Simulation summary

| Compound | Symmetry | expt. | Theory | Result |
|---|---|---|---|---|
| ordered Ba₀.₅Sr₀.₅TiO₃ | #123 | Ba0.5Sr0.5TiO3 (alloy, Pm-3m): optical gap = 3.05 eV (film, spin-coated at 5500 rpm on Si(100), annealed 850 C, reflectance Tauc plot) | HSE06 | computed bandgap energy 3.27 eV |
| magnesium zirconium nitride MgZr₄N₅ | #87 | - | GGA-PBEsol | formation energy -1.78 eV atom⁻¹ |